DFT results

Compound, Space group, Method, Result
InTeI, P21/c, rev-vdW-DF2, net magnetic moment 0.00 μB per atom
CeMgF6, R-3, r2SCAN meta-GGA, formation energy -3.89 eV per atom
ScNbGa, P4/nmm, GGA-PBE, formation energy -0.42 eV per atom
UVS₃, "Pnma, #62", r2SCAN meta-GGA, volume 19.7 Å³ per atom
Be₄SiB₄, "Cc, #9", GGA-PBE, shear modulus 180 GPa; Young's modulus 401 GPa
Be₅CN₂, "P6₃mc, #186", r2SCAN meta-GGA, density 2.58 g/cm³; energy above competing phases 82 meV/atom; cohesive energy 5.31 eV/atom
Mg₁₆Ti₃Si₅O₃₂, "Pm, #6", r2SCANh, formation energy -3.10 eV per atom
ZrCl₃ (zirconium trichloride), "P6₃/mcm, #193", r2SCAN+rVV10, largest atomic moment 0.07 μB; magnetisation 0.01 T; size of the spin polarisation at Fermi level 4 %